DFT results

Task: estimate the HSE06 result for In replacing Cd in CdNa₆Ge₂ (C2/m, No. 12) (1 in 4).
Answer: energy of substitution 0.27 eV

Q: What does rVV10 give for Cr replacing Mn in Mn₂GeBr₆ (C2/m, No. 12) (1 in 8) (remark: doubtful: it relaxed to a cell whose proportions differ from the given one's by over 8%)?
A: The energy of substitution is 0.56 eV.

Task: estimate the MACE-MPA-0 (machine-learned potential) result for Cl replacing Te (site 1 of 3) in Cd₅MgTe₆ (P4̄m2, No. 115) (1 in 12).
Answer: energy of substitution -0.09 eV

Q: What does HSE06 give for Sn replacing Al in Al₂GaY (P4/mmm, No. 123) (1 in 16)?
A: The energy of substitution is 0.16 eV.

Q: What does r2SCAN give for Sn replacing Si in Sr₃SiO (Pnma, No. 62) (1 in 8)?
A: The energy of substitution is -0.88 eV.

Task: estimate the PBEsol result for Sb substituting for P in wurtzite InP (P63mc) (1 in 18).
Answer: energy of substitution 0.60 eV

Q: What does PBEsol give for B replacing C in Mo₂Ta₂CN (P3̄m1, No. 164) (1 in 4)?
A: The energy of substitution is 0.40 eV.

Task: estimate the LDA result for As replacing Pd (11-fold site) in Pd₂Ge (P31m, No. 157) (1 in 18) (remark: doubtful: it includes the strain energy of another functional's geometry).
Answer: energy of substitution 1.62 eV